Calculated properties

Crystal; Case; Functional; Remark; Result
N-for-O substitution in amorphous In-Ga oxide with 3 In to every 1 Ga; at an O site with original In–O bond lengths of 2.14, 2.19 and 2.28 Å, EF at the CBM, referenced to ½N2 and ½O2; DD-PBE0; "a learned potential made the glass; not checked against measurements, and a related check on crystals missed; a single hole may be bound too weakly; one site in one model"; defect formation energy, q = 0 4.73 eV
acac adsorbed on Al/Rh-terminated RhAl(110); acac: acetylacetonate; r2SCAN+rVV10//rev-vdW-DF2; the same calculation in rev-vdW-DF2 missed its lab check; energy of formation from CH4(g), H2O(g) and H2(g) 4.53 eV
Si(CH3)3 adsorbed on the Cu (111) facet; -; optB88-vdW//rev-vdW-DF2; the same calculation in rev-vdW-DF2 missed its lab check; energy of formation from CH4(g), SiH4(g) and H2(g) 0.16 eV
star-C4 adsorbed on Si-terminated tetragonal MoSi2(112); star-C4: three bare carbon atoms around a fourth; RPBE//rev-vdW-DF2; "the same calculation in rev-vdW-DF2 missed its lab check; the surface itself rearranges"; ΔE_form (ref. CH4(g) and H2(g)) 9.01 eV
Mo((CH3)3CN)(N(CH3)2) adsorbed on Mo(110); -; r2SCAN+rVV10//rev-vdW-DF2; the same calculation in rev-vdW-DF2 missed its lab check; formation energy w.r.t. Mo(s) + CH4(g) + NH3(g) + H2(g) 2.91 eV
NH adsorbed on the Ru (10-15) facet; -; rev-vdW-DF2; this method missed its lab check; ΔE_form (ref. NH3(g) and H2(g)) -0.70 eV
peroxide center from intrinsic hole trapping (q = +2) in amorphous indium-gallium-zinc oxide with a metal atom ratio of 3:2:1; average over VBM sites, EF at the CBM, referenced to the pristine film; HISS; "a learned potential made the glass; not checked against measurements, and a related check on crystals missed"; defect formation energy, q = +2 4.07 eV
interstitial H near the interface of Si4O5N2 on Si(001); 2.4 Å into the Si from interface 1, bonded to 2 Si at charge +1, bonded to 1 Si at charge -1, Fermi level at the VBM of Si, against H2 molecules; r²SCAN; "one site in one model; not checked against measurements"; formation energy (q = 0) 1.55 eV